DFT results

At the HSE03 level, Sn3CoRe2 [Cmmm] shows a near-Fermi-level density of states (DOS, window half-width ≈ 0.4 eV) of 0.464 states/eV per atom. According to TM, NbB4 [P6_3/mmc] has a V/N of 9 Å3/atom. According to HSE06+D3(BJ), SnGe5P6 [Cm] (3 GPa) has a V/N of 20 Å3/atom. At the r2SCAN level, PdPtLu2 [Fm-3m] shows a bulk elastic modulus of 122 GPa.